First-principles data

At the HSE level, Ga-site Si next to an O vacancy in InGaZnO₄ (P2/m, #10) (with an ordered cation distribution, O site with local environment 1 Ga + 3 In, mean neighbour distance 2.15 Å, net spin moment 1 μB when the charge is +2 and 0 μB when it is +1, in a metastable geometry when it is +1) (remark: one charge is never the lowest (negative U); the pair isn't bound at some charges; such energies were too low in their lab check) shows a vertical absorption energy for exciting an electron from the defect at charge +1 to the conduction band of 1.30 eV and an Eem for hole capture at q = +1 (vertical, if radiative) of 1.72 eV. According to r²SCAN, Hf-site Hg in baddeleyite-type HfO₂ (total magnetic moment 0 μB for q = +2 and 1 μB for q = +1) (remark: the host also self-traps holes; such energies were too low in their lab check) has a Franck-Condon photoionization energy for hole release from charge +2 of 1.37 eV. According to HSE, interstitial Ag in β-Si3N4 (P63/m) (net spin 1 μB at charge -2 and 0 μB at charge -3) (remark: one charge is never the lowest (negative U); such energies were too low in their lab check) has a vertical absorption energy for exciting an electron from the defect at charge -3 to the conduction band of 1.31 eV and an Eem for hole capture at q = -3 (vertical, if radiative) of 4.46 eV. At the r²SCAN level, Si-site Os in alpha-quartz SiO₂ (P3₂21, #154) (total magnetic moment 2 μB for q = -2 and 3 μB for q = -3) (remark: a lower electronic state was found; an unsure charge correction; such energies were too low in their lab check) shows a vertical absorption energy for exciting an electron from the defect at charge -3 to the conduction band of 1.59 eV and an Eem for hole capture at q = -3 (vertical, if radiative) of 5.02 eV. According to HISS, a Ga self-interstitial in beta-Ga₂O₃ (total magnetic moment 0 μB for q = +3 and 1 μB for q = +2) (remark: one charge is never the lowest (negative U); such values missed their lab check) has a vertical absorption energy for exciting an electron from the defect at charge +2 to the conduction band of 2.81 eV.